DFT results

[r2SCAN with half a core hole] amorphous ternary oxide containing indium and gallium in a mole ratio of 1 to 1, O atom (of a hydroxyl; neighbours In at 2.07 Å (which has 4 O), In at 2.18 Å (5 O); H at 0.981 Å; 0.98 Å from the defect) at interstitial H (charge +1; as a hydroxyl; nearest metals In at 2.6 Å, In at 2.7 Å, Ga at 2.8 Å, In at 2.8 Å and Ga at 2.9 Å), broadening of 1 eV, energy axis shifted so the ZnO peak matches experiment (remark: such values missed their lab check; a learned potential made the glass): O K-edge absorption onset at a cross section of 0.25 Mb = 532.71 eV, O K-edge XAS intensity-weighted average energy (IWAE, 528–548 eV) = 540.02 eV, energy of the 1st of 2 peaks in the oxygen K-edge X-ray absorption spectrum = 534.1 eV, absorption peak position E_peak at the O K edge (peak 2 of 2) = 539.7 eV
[ωB97M-V//r2SCAN+rVV10] HfCl4 on the clean rutile TiO2(110) surface, coverage 0.87 per nm², reacted: split into HfCl3 (on O and Ti) and Cl (on Ti), 1 Hf-Cl bond opened (remark: not checked against measurements; depends on the slab's thickness; other products may be lower): E_ads for reactive adsorption from the gas phase (negative if exothermic) = -3.31 eV
[DD-r2SCAN] GaInO4Zn (P2/m), manganese substituting for gallium (Mn_Ga), ordered-cation model, N↑ − N↓ equivalent to 2 μB at q = +2 and 3 μB at q = +1 (remark: such values missed their lab check): vertical emission energy for radiative capture of an electron by the defect in charge state +2 = 2.28 eV, vertical valence-band-to-defect transition energy, initial charge +2 = 1.80 eV
[r2SCAN+rVV10] gadolinium-doped Hf0.5Zr0.5O2 in the polar Pca2_1 phase, Gd on 6.25% of cation sites with compensating V_O on 1.56% of O sites, (001)-oriented film, ε = -2% (biaxial), one Hf15Zr15Gd2O63 special quasirandom structure, monodomain, x1 along the long cell axis, x3 along P referenced to fluorite (remark: not checked against measurements): C44 = 90 GPa, C55 = 91 GPa, C66 = 134 GPa
[r2SCAN+rVV10 with HSE06 band edges] orthorhombic Sb2Se3 (Pnma), Er on Sb's site, on the 4c site with 6 Se neighbours at a mean 2.95 Å, with chemical potentials relative to the elements of 0 eV for Er and 0 eV for Sb (remark: the guest's 4f shell is frozen; not checked against measurements): energy of formation for net charge +2 with the electron chemical potential at the VBM = -4.87 eV, energy of formation for net charge +1 with the electron chemical potential at the VBM = -4.30 eV, energy of formation for net charge 0 with the electron chemical potential at the VBM = -4.33 eV, energy of formation for net charge -1 with the electron chemical potential at the VBM = -2.73 eV, energy of formation for net charge -2 with the electron chemical potential at the VBM = -1.76 eV, midgap formation energy = -4.33 eV
[DFT-HSE06] W on S's site beside a vacancy of S across the layer in free-standing monolayer 2H-WS2 (remark: not checked against measurements): pair binding energy for neutral pair from neutral constituents (positive if bound) = 0.13 eV
[RPBE//rev-vdW-DF2] dissociation of adsorbed CCHCHCHC into adsorbed CHCHC and CHC on the Al-terminated Al3Ta(110) surface: forward barrier Ea,fwd, referenced to the adsorbed reactant = 1.76 eV
[HSE06 (partly with r2SCAN force constants) + T-matrix and Boltzmann transport] zinc blende BP (F-43m), silicon in an interstitial position (Si_i), charge q = 0, n_def = 1×10²⁰ cm⁻³ (remark: the same calculation in r2SCAN missed its lab check; from a small supercell, whose images affect the defect strongly): lattice thermal conductivity reduction at 300 K = 66 %, defect contribution to the thermal resistivity at 300 K = 3.6 m K/kW
[r2SCAN+rVV10] clean Si(001)-2×1 terminated by a monolayer of Sb, neutral Ge atom on Si's site, 2.36 nm² supercell: average bond length between Ge in the second atomic layer and its host neighbors = 2.50 Å, mean length of the Ge atom's bonds to the host (in the third atomic layer (between the dimer rows)) = 2.41 Å, mean length of the Ge atom's bonds to the host (in the fourth atomic layer (between the dimer rows)) = 2.41 Å, mean length of the Ge atom's bonds to the host (in the fourth atomic layer (under a dimer row)) = 2.37 Å, average bond length between a Ge atom in the sixth atomic layer and its host neighbors = 2.39 Å, mean length of the Ge atom's bonds to the host (in the ninth atomic layer) = 2.39 Å
[DFT-r2SCAN] B4 OZn, arsenic substituting for zinc (As_Zn), net charge +3 e: mean Bader charge per atom for 4 O atoms lying 1.7 Å from the defect center = -1.20 e, Q_O (Bader, single atom at r = 3.2 Å from the defect centre) = -1.27 e, mean Bader charge per atom for 3 Zn atoms lying 3.3 Å from the defect center = 1.28 e, mean Bader charge per atom for 9 Zn atoms lying 3.4 Å from the defect center = 1.28 e
[r2SCAN + Boltzmann transport with a constant mean free path] Li5Tl2 (R-3m), r2SCAN structure (remark: not checked against measurements): orbital magnetoresistance with the field perpendicular to the current (three-axis average, field × mean free path = 100 T nm) = 1.3 %, orbital magnetoresistance with the field perpendicular to the current (three-axis average, field × mean free path = 1000 T nm) = 39 %, longitudinal orbital magnetoresistance Δρ/ρ at Bℓ = 100 T nm, averaged over three axes = 0.51 %, longitudinal orbital magnetoresistance Δρ/ρ at Bℓ = 1000 T nm, averaged over three axes = 16 %
[a collision-limit estimate on CCSD(T)//PBE0-D3(BJ)] gas-phase reaction HfCpBr3 → HfCpBr2 + Br (remark: not checked against measurements): upper-bound log10 k(p→∞) at 200 °C, with k in s⁻¹ = -29.7, upper-bound log10 k(p→∞) at 300 °C, with k in s⁻¹ = -21.6, upper-bound log10 k(p→∞) at 400 °C, with k in s⁻¹ = -15.9
[B2GP-PLYP-D3(BJ)//ωB97X-D3(BJ)] HfF4⁻ formation through loss of neutral CO in DEA to gaseous HfF4(CO) (remark: not checked against measurements): reaction threshold energy from thermochemistry at 0 K = -0.06 eV
[RPBE] cubic CTi, carbon vacancy (V_C) (remark: not checked against measurements): diagonal component of the isotropic elastic dipole tensor, P11 = P22 = P33 (positive for lattice expansion) = 1.3 eV
[r2SCAN+rVV10] a Si dangling bond (backed by two O and one Si) near the interface of SiO2 on Si(111), 1.4 Å into the amorphous SiO2 from interface 1, total charge 0, reaction: Si• + NH3 → Si-NH2 + H (remark: one path at one site in one model; the released atom ends up bonded, not free; an end point may not be fully relaxed; not checked against measurements): EIS relative to neutral DB + NH3(g) = -0.26 eV
[r2SCAN+rVV10] an adatom of O on free-standing monolayer WSi2N4 (remark: such values missed their lab check): (0/+) charge transition level above the VBM = -0.61 eV, (0/+) charge transition level below the CBM = 2.86 eV, (+1/0) charge transition level relative to the vacuum level = -5.83 eV, (−/0) charge transition level above the VBM = 0.50 eV, (−/0) charge transition level below the CBM = 1.74 eV, (0/-1) charge transition level relative to the vacuum level = -4.72 eV